{"formula": "Ni2Ge", "sg": "P63/mmc", "xc": "AM05", "volume per atom [Å³ per atom]": 11.4}
{"formula": "trigonal Ni2AgSn2", "sg": "P3m1", "xc": "SevenNet-l3i5 (machine-learned potential)", "G_H [GPa]": 27.86, "polycrystalline Young's modulus (Hill) [GPa]": 76.41, "C11 [GPa]": 139.5, "C12 [GPa]": 91.00, "C13 [GPa]": 70.78, "C33 [GPa]": 148.0}
{"formula": "monoclinic ScAgBr4", "sg": "P2/m", "case": "under uniaxial strain of -2.4% in the [001] direction", "xc": "GLLB-SC", "remark": "doubtful", "electron effective mass m* [m_e]": 1.54}
{"formula": "tetragonal IrFe2Pt", "sg": "P4/mmm", "xc": "DFT-PBEsol", "ρ [g cm⁻³]": 15.80, "mean nearest-neighbour distance [angstrom]": 2.618, "a-axis length [angstrom]": 3.833, "unit cell dimension c [angstrom]": 3.568, "mean bond length between the Ir site and its 12 nearest neighbours [angstrom]": 2.649}